Calculated properties

## β-Si3N4(0001) with a mixed termination of 6.0 NH2 nm⁻² and 6.0 NH nm⁻², etch step (*N)HfF3 + HF(g) + H2O(g) → *NH + HfF4(g) + H2O(g) (HF breaking the last Hf-N back bond, with H2O as the proton's relay; once the site has reacted with 2 HF; Hf in place of the reacting Si atom; the site also has a dative bond to *NH2), A_cell = 1.50 nm²
r²SCAN+rVV10 results
dipole moment change Δμz per cell (z pointing out of the surface, after minus before the step, any volatile product removed): 0.69 e Å

## Si(111) with a single bromine atom chemisorbed on each first-layer silicon atom, etch step (*Si)3SiBr + HF(g) → (*Si)2SiBrF + *SiH (HF breaking the Si-Si back bond), A_cell = 1.15 nm²
r²SCAN+rVV10 results
remark: other bonds change too; the product probably lies well above its usual form
Δμ⊥ per cell (initial surface → adsorbed products, outward positive): 0.04 e Å